bare ruthenium(0001), reaction HfCl4 → HfCl3* + Cl* at a full inhibitor layer of 2,2,6,6-tetramethyl-3,5-heptanedione (enol) (bound by Hthd → C11H19O2* + ½ H2; 1.9 per nm²), lateral cell area 1.57 nm², under 10 Pa of gas by transition-state theory on optB88-vdW//r²SCAN+rVV10 (remark: not checked against measurements; a higher saddle may lie on the way; other bonds change too; the inhibitors move aside, over an unknown barrier; with estimated vibrations) → common logarithm of the net per-site reaction rate in s⁻¹ at 150 °C, competition from other reactions ignored 4.2, common logarithm of the net per-site reaction rate in s⁻¹ at 250 °C, competition from other reactions ignored 4.1, common logarithm of the net per-site reaction rate in s⁻¹ at 350 °C, competition from other reactions ignored 4.1
bare TiN(100), reaction SiH2I2 → SiH2I* + I* at a full inhibitor layer of aniline (bound by aniline → C6H6N* + ½ H2; 4.5 per nm²), 1.78 nm² cell, gas at 10 Pa by transition-state theory on r²SCAN+rVV10 (remark: not checked against measurements; from a constrained structure, not a true saddle; the product can fall back, so it assumes a further step that takes 1 s; the top may be a constrained point on the way into the layer; with estimated vibrations) → common logarithm of the net per-site reaction rate in s⁻¹ at 250 °C, competition from other reactions ignored -17.6, common logarithm of the net per-site reaction rate in s⁻¹ at 400 °C, competition from other reactions ignored -16.6, common logarithm of the net per-site reaction rate in s⁻¹ at 550 °C, competition from other reactions ignored -15.9
bare W(110), reaction AcOH → OAc* + H* (by O-H scission; AcOH = acetic acid), 1.13 nm² cell, gas at 10 Pa by transition-state theory on rev-vdW-DF2//r²SCAN+rVV10 (remark: this method missed its lab check on sticking probabilities; the adsorbed molecule has a nearly broken bond; with estimated vibrations) → common logarithm of the net per-site reaction rate in s⁻¹ at 150 °C, competition from other reactions ignored 4.5, common logarithm of the net per-site reaction rate in s⁻¹ at 250 °C, competition from other reactions ignored 4.5, common logarithm of the net per-site reaction rate in s⁻¹ at 350 °C, competition from other reactions ignored 4.4, common logarithm of the net per-site reaction rate in s⁻¹ at 450 °C, competition from other reactions ignored 4.4
monoclinic ZrO₂(1̄11), hydroxylated (4.5 bridging OH per nm²), reaction C4H9S* + H* → BuSH at a full inhibitor layer of butanethiol (bound by BuSH + OH* → C4H9S* + H2O; 3.0 per nm²), 1.33 nm² supercell by transition-state theory on r²SCAN+rVV10 (remark: this method missed its lab check on layers' densities and losses; the loss may only thin the layer) → common logarithm of the net per-site reaction rate in s⁻¹ at 150 °C, competition from other reactions ignored -3.4, common logarithm of the net per-site reaction rate in s⁻¹ at 250 °C, competition from other reactions ignored 0.8, common logarithm of the net per-site reaction rate in s⁻¹ at 350 °C, competition from other reactions ignored 3.7, common logarithm of the net per-site reaction rate in s⁻¹ at 450 °C, competition from other reactions ignored 5.7